the reaction Ru(C2H5)Cp(CO)2* → Ru(C2H4)Cp(CO)2* + H* on Ru(0001) was studied in rev-vdW-DF2 (remark: this method puts whole depositions too far uphill), where its reaction energy for separately adsorbed reactants and products equals -1.53 eV.
Within rev-vdW-DF2//r²SCAN+rVV10, the etch step (*O)3Si(CH3) + H2O(g) → (*O)3Si(OH) + CH4(g) (H2O replacing CH3) on a-SiO<sub>2</sub> with 4.1 Si-CH<sub>3</sub> groups/nm² (Si site with initial Si-O bond lengths of 1.61, 1.64 and 1.66 Å and Si-C of 1.84 Å, cleavage of the 1.84 Å bond, 1.45 nm² surface cell) (remark: not checked against measurements; may include the release of crowding strain; one patch of a glass that a learned potential made; one site of one small amorphous model) is found to have a ΔE (separated reactants → separated products) of -1.13 eV, an E(adsorbed products) − E(separated reactants) of -1.25 eV and an energy required to desorb the volatile reaction product of 0.11 eV.
Within rev-vdW-DF2, the surface reaction MoF<sub>4</sub>_ads → MoF<sub>3</sub>_ads + F_ads on single-crystal Mo(110) (remark: this method puts whole depositions too far uphill) is found to have a reaction energy for separately adsorbed reactants and products of -0.10 eV.
Within rev-vdW-DF2//r²SCAN+rVV10, the reaction Hf(NMe2)4 → HfC8H24N4(H)* (in which the surface's O-H bond parts, with what it took from the surface in brackets; Hf(NMe2)4 = tetrakis(dimethylamido)hafnium) at a full inhibitor layer of butylphosphonic acid (bound by BuPO3H2 + OH* → PC4H10O3* + H2O; 3.3 per nm²), less one molecule per cell, on a-HfO<sub>2</sub> with a surface OH coverage of 6.7 per nm² (1.19 nm² periodic slab model) (remark: not checked against measurements; one patch of a glass that a learned potential made) is found to have a ΔE<sub>r</sub> for forming the adsorbed products from the non-interacting reactants of -1.49 eV.